Calculated properties

PtNiSrSi<sub>2</sub> (space group I-4m2) by r2SCAN → mean atomic volume 18 Å3/atom
La4Sn2Sb (space group I-42d) by r2SCAN → mean atomic volume 34 Å3/atom
Zr4Ga2Al9Si (space group Pmmm) by r2SCAN → mean atomic volume 17 Å3/atom
NbCoNiIn (space group F-43m) by r2SCAN → mean atomic volume 15 Å3/atom
Ni2AuAl (space group P4/mmm) by r2SCAN → mean atomic volume 13 Å3/atom
SnPdNiLaAs (space group P4/nmm) by r2SCAN → mean atomic volume 20 Å3/atom
YIrIn4Ga (space group P4/mmm) by r2SCAN → mean atomic volume 22 Å3/atom
InPd<sub>14</sub>Rh (space group Amm2) by r2SCAN → mean atomic volume 15 Å3/atom
Y<sub>3</sub>ErLi<sub>4</sub>Se<sub>8</sub> (space group R-3m) by r2SCAN → mean atomic volume 23 Å3/atom
PdNb<sub>2</sub>Ti<sub>3</sub> (space group P4/mmm) by r2SCAN → mean atomic volume 17 Å3/atom
CsRbCd₂Sb₂ (space group P4mm, #99) by r²SCAN+rVV10 → mean atomic volume 35 Å3/atom
Ca<sub>2</sub>Sr<sub>5</sub> (space group C2/c) by r2SCAN → mean atomic volume 53 Å3/atom